Simulation summary

When CH3N(CH3)CH2CHN(CH3)CH3 on the Al/Co-terminated (110) surface of CoAl is calculated with rev-vdW-DF2, the Bader net charge Q_ads is -0.69 e, the work function change upon adsorption at one adsorbate per 0.91 nm² is -1.80 eV and the highest harmonic vibrational frequency of the adsorbate is 3017 cm⁻¹. When iPrOH adsorbed on bare NiSi(010), in the setting Pnma, whose b is the shortest axis (0.89 intact molecules per nm²) is calculated with r²SCAN+rVV10 (remark: the thin slab distorts; the surface is metastable, as it has a lower form), the sum of the net atomic Bader charges over the adsorbate is -0.13 e and the change in work function on adsorption (ΔΦ) is -0.98 eV. When the Co(CO)/CoSi(100) adsorption system (Co/Si-terminated, precovered with 13.7 Si atoms nm⁻²) (surface cell area 1.17 nm²) is calculated with rev-vdW-DF2, the Bader net charge Q_ads is -0.50 e, the ΔΦ_ads is 0.23 eV and the highest harmonic vibrational frequency of the adsorbate is 1984 cm⁻¹. We ran r²SCAN+rVV10 on TaCl5 adsorbed on Si(100)-(2×1), with one OH and one H on each dimer, and every OH on the same side of the row (coverage 0.85 per nm², intact) and found that its sum of the net atomic Bader charges over the adsorbate is -0.12 e and its vacuum level shift upon adsorption is 0.70 eV. We ran r²SCAN+rVV10 on NH2 adsorbed on bare θ-TaN(0001), ending in Ta (1.12 intact molecules per nm²) (remark: the program warned about an electronic state; the surface is metastable, as it has a lower form; at best metastable, as a reacted form is lower in r2SCAN+rVV10) and found that its sum of the net atomic Bader charges over the adsorbate is -0.66 e, its change in work function on adsorption (ΔΦ) is -0.55 eV and its absolute Hirshfeld spin moment of the adsorbate is 0.00 μB. We ran r²SCAN+rVV10 on HCl on α-cristobalite SiO2 (101) with 4.9 Si-H groups per square nanometre (0.61 intact molecules per nm²) and found that its sum of the net atomic Bader charges over the adsorbate is -0.01 e and its vacuum level shift upon adsorption is 0.20 eV. We ran rev-vdW-DF2 on NH3 on Br-precovered Mo(110) (3.6 Br/nm²) (surface cell area 1.12 nm²) and found that its Bader net charge Q_ads is 0.07 e, its ΔΦ_ads is -0.45 eV and its highest harmonic vibrational frequency of the adsorbate is 3433 cm⁻¹. When SiH2Cl(ads) on TiSi2(021) (C49 structure, Si termination, a < c < b) is calculated with rev-vdW-DF2, the Bader net charge Q_ads is -0.25 e, the work function change upon adsorption at one adsorbate per 1.36 nm² is -0.04 eV and the highest harmonic vibrational frequency of the adsorbate is 2173 cm⁻¹. When Ru(cyclo[CCHCHCHCHCH]) adsorbed on Ru(10-11) is calculated with rev-vdW-DF2, the Bader net charge Q_ads is -0.45 e, the work function change upon adsorption at one adsorbate per 0.93 nm² is -0.92 eV and the highest harmonic vibrational frequency of the adsorbate is 3071 cm⁻¹. When SiH2Cl/TaSi2(10-12) (Si-terminated) is calculated with rev-vdW-DF2, the Bader net charge Q_ads is -0.60 e, the work function change upon adsorption at one adsorbate per 1.53 nm² is 0.10 eV and the highest harmonic vibrational frequency of the adsorbate is 1543 cm⁻¹. We ran rev-vdW-DF2 on MoO/MoSi2(110) (tetragonal phase, Mo/Si-terminated) and found that its Bader net charge Q_ads is -0.50 e, its work function change upon adsorption at one adsorbate per 1.25 nm² is -0.06 eV and its highest harmonic vibrational frequency of the adsorbate is 678 cm⁻¹. We ran r²SCAN+rVV10 on the NH3 adsorption complex on clean Rh(111) (1.01 intact molecules per nm²) and found that its sum of the net atomic Bader charges over the adsorbate is 0.18 e and its change in work function on adsorption (ΔΦ) is -0.95 eV. When SiH3(NMe2) adsorbed on β-Si3N4(0001) with 6.0 OH and 6.0 NH per nm² (coverage 0.67 per nm², intact) is calculated with r²SCAN+rVV10 (remark: the surface is metastable, as it has a lower form), the sum of the net atomic Bader charges over the adsorbate is 0.10 e and the vacuum level shift upon adsorption is -0.76 eV. We ran r²SCAN+rVV10 on NH2 bound to hydroxylated bixbyite-phase Y2O3(111), areal density of bridging OH 3.1/nm² (0.52 intact molecules per nm²) and found that its sum of the net atomic Bader charges over the adsorbate is -0.23 e, its vacuum level shift upon adsorption is 0.02 eV and its absolute Hirshfeld spin moment of the adsorbate is 0.69 μB. When the Si-terminated HfSi(210) slab with CH3NH adsorbed (bulk axes b < c < a) is calculated with rev-vdW-DF2, the Bader net charge Q_ads is -0.73 e, the work function change upon adsorption at one adsorbate per 1.07 nm² is -0.52 eV and the highest harmonic vibrational frequency of the adsorbate is 3329 cm⁻¹. When CHOH adsorbed on Al-terminated RuAl(100) is calculated with rev-vdW-DF2, the Bader net charge Q_ads is -1.37 e, the work function change upon adsorption at one adsorbate per 1.07 nm² is -0.12 eV and the highest harmonic vibrational frequency of the adsorbate is 3595 cm⁻¹. We ran r²SCAN+rVV10 on Cl2 over chlorinated rutile TiO2(110) bearing Cl at 2.6 nm⁻² in terminal and 2.6 nm⁻² in bridging sites (0.87 intact molecules per nm²) and found that its sum of the net atomic Bader charges over the adsorbate is -0.07 e and its vacuum level shift upon adsorption is -0.12 eV. When Cl2 on fluorinated monoclinic HfO2(-111) with 18.3 F/nm² (0.76 intact molecules per nm²) is calculated with r²SCAN+rVV10 (remark: the surface is metastable, as it has a lower form), the sum of the net atomic Bader charges over the adsorbate is 0.03 e and the vacuum level shift upon adsorption is -0.17 eV. When Ti(CH2)(CH3)Cp2 adsorbed on Al-terminated Al3Ti(110) is calculated with rev-vdW-DF2, the Bader net charge Q_ads is -1.07 e, the work function change upon adsorption at one adsorbate per 1.87 nm² is -0.64 eV and the highest harmonic vibrational frequency of the adsorbate is 3164 cm⁻¹. We ran r²SCAN+rVV10 on SiMe4 adsorbed on TiN(111), with a full layer of O in the places of the next N (coverage 1.08 per nm², intact) (remark: an idealized termination) and found that its sum of the net atomic Bader charges over the adsorbate is 0.01 e and its change in work function on adsorption (ΔΦ) is -0.01 eV. We ran r²SCAN+rVV10 on HfF4 on clean β-Mo2N(001) (0.69 intact molecules per nm²) (remark: the surface is metastable, as it has a lower form) and found that its sum of the net atomic Bader charges over the adsorbate is -0.85 e and its change in work function on adsorption (ΔΦ) is 0.05 eV. We ran rev-vdW-DF2 on CH3N(CH)CH on the Al/Rh-terminated (110) surface of RhAl and found that its Bader net charge Q_ads is -0.68 e, its work function change upon adsorption at one adsorbate per 1.01 nm² is -1.06 eV and its highest harmonic vibrational frequency of the adsorbate is 3054 cm⁻¹. We ran r²SCAN+rVV10 on AlMe2Cl adsorbate on Ge(100)-(2×1) with every dimer atom carrying one Cl (0.78 intact molecules per nm²) (remark: at best metastable, as a reacted form is lower in r2SCAN+rVV10) and found that its sum of the net atomic Bader charges over the adsorbate is 0.04 e and its vacuum level shift upon adsorption is -0.21 eV. When adsorbed HCl on a hydroxylated α-Al2O3(0001) slab with 5.1 terminal OH and 5.1 bridging OH per square nanometre (0.73 intact molecules per nm²) is calculated with r²SCAN+rVV10 (remark: at best metastable, as a reacted form is lower in r2SCAN+rVV10), the sum of the net atomic Bader charges over the adsorbate is 0.00 e and the vacuum level shift upon adsorption is -0.06 eV. When EtCOOH adsorbed on bare NiAl(110) (coverage 1.08 per nm², intact) is calculated with r²SCAN+rVV10, the sum of the net atomic Bader charges over the adsorbate is -0.17 e and the change in work function on adsorption (ΔΦ) is -1.26 eV. When Ru(acac)3 adsorbed on hydroxylated monoclinic ZrO2(-111), with 4.5 bridging OH per nm² (coverage 0.56 per nm², intact) is calculated with r²SCAN+rVV10 (remark: partly dissociated, with a bond stretched by over 18%; a bond of the surface opens), the sum of the net atomic Bader charges over the adsorbate is -0.13 e, the vacuum level shift upon adsorption is -0.80 eV and the absolute Hirshfeld spin moment of the adsorbate is 0.98 μB. When Ta(CH3)Cl2/Al3Ta(110) (Al-terminated) is calculated with rev-vdW-DF2, the Bader net charge Q_ads is -1.38 e, the work function change upon adsorption at one adsorbate per 1.4 nm² is 0.09 eV and the highest harmonic vibrational frequency of the adsorbate is 2987 cm⁻¹. We ran r²SCAN+rVV10 on Hf(OMe)4 adsorbed on bare Cu(111) (1.14 intact molecules per nm²) and found that its sum of the net atomic Bader charges over the adsorbate is -0.07 e and its change in work function on adsorption (ΔΦ) is -0.74 eV. When atomic O adsorbed on hydroxylated wurtzite ZnO(0001), with 5.6 bridging OH per nm² (surface coverage 0.92 /nm²) is calculated with r²SCAN+rVV10 (remark: the slab has an unscreened polarization field; a bond of the surface opens), the sum of the net atomic Bader charges over the adsorbate is -0.65 e, the vacuum level shift upon adsorption is 0.79 eV and the absolute Hirshfeld spin moment of the adsorbate is 0.00 μB. When W(110) with adsorbed SiCl2CH3 is calculated with rev-vdW-DF2, the Bader net charge Q_ads is -0.47 e, the work function change upon adsorption at one adsorbate per 1.14 nm² is -0.47 eV and the highest harmonic vibrational frequency of the adsorbate is 3034 cm⁻¹. We ran rev-vdW-DF2 on Ir(cyclo[C(CHCH3)CHCHCHCH])(chd) adsorbed on Ir(111) (chd: 1,3-cyclohexadiene) and found that its Bader net charge Q_ads is -0.07 e, its work function change upon adsorption at one adsorbate per 1.61 nm² is -1.41 eV and its highest harmonic vibrational frequency of the adsorbate is 3066 cm⁻¹. We ran rev-vdW-DF2 on Co(CH3CH(CH3)NC(CH2)NCH(CH3)CH3)(iPr-amd) adsorbed on Si-terminated CoSi2(111) (iPr-amd: N,N'-diisopropylacetamidinate) and found that its Bader net charge Q_ads is -1.41 e, its work function change upon adsorption at one adsorbate per 1.49 nm² is -1.75 eV and its highest harmonic vibrational frequency of the adsorbate is 3097 cm⁻¹.